First-principles data

DFT-r2SCAN run on NaLaP4O12 in P21/c finished: shear modulus = 31.2 GPa, Young's modulus = 76.5 GPa, Poisson's ratio = 0.23, theoretical density = 3.28 g/cm^3, bulk modulus under hydrostatic loading = 46.1 GPa, universal elastic anisotropy (AU) = 0.27
r2SCAN+rVV10 run on CsRbAu2ZrTe4 in P2 finished: me*[100] = 0.38 m_e, conduction-band effective mass along b = 0.52 m_e, effective electron mass along c* = 2.5 m_e
DFT-r2SCAN run on BaLaAl in Cmcm finished: density of states at the Fermi level = 0.81 per eV per atom
r2SCAN+U run on K2TlUCl6 in C2/m finished: nearest-neighbour bond length d(U–Cl) = 2.77 Å, nearest-neighbour bond length d(K–Cl) = 3.13 Å, nearest-neighbour bond length d(Tl–Cl) = 3.13 Å
DFT-r2SCAN run on CaPdAsO6 in P312 finished: ε″ (interband, 3 eV) = 3.5, ε″ (interband, 5 eV) = 4.2
DFT-r2SCAN run on Nb4GaC2S in P-6m2 finished: ΔEf = -0.77 eV/atom
DFT-r2SCAN run on BaAuInSn2 in I4mm finished: density of states at the Fermi level = 0.35 per eV per atom
r2SCAN+U run on hexagonal rubidium nickel trifluoride finished: elastic constant C11 = 112 GPa, elastic constant C12 = 42.0 GPa, elastic constant C13 = 45.5 GPa, elastic constant C33 = 127 GPa, elastic constant C44 = 36.6 GPa
r2SCAN+rVV10 run on TlMgBr3 in Pnma finished: average Bader charge of Tl = 0.70 e, average Bader charge of Mg = 1.71 e, average Bader charge of Br = -0.81 e
DFT-HSE06 run on C17H17NO3 in P21/m finished: calculated lowest direct bandgap = 2.90 eV, calculated Eg (with SOC) = 2.90 eV
DFT-r2SCAN run on AmPd2 in Fd-3m finished: absolute local spin moment on Am including SOC = 6.31 μ_B, total spin magnetization with SOC = 6.75 μB per formula unit
DFT-r2SCAN run on CeBeH5 in Imm2 finished: colour parameter L* = 54, CIE a* = 1, color parameter b* = -2, CIELAB chroma C* = 3